Computed values

Task: estimate the DFT (r2SCAN) result for HfTaAg in P4/nmm.
Answer: volumetric mass density 13.74 g/cm^3, nearest-neighbor distance averaged over all atoms 2.863 Å, lattice parameter a 3.414 Å, c 9.686 Å and average Hf-site bond length (14 nearest neighbors) 3.107 Å

Q: What does DFT (r2SCAN) give for SrHfPtAs2 in I-4m2?
A: The formation enthalpy is -1.11 eV/atom.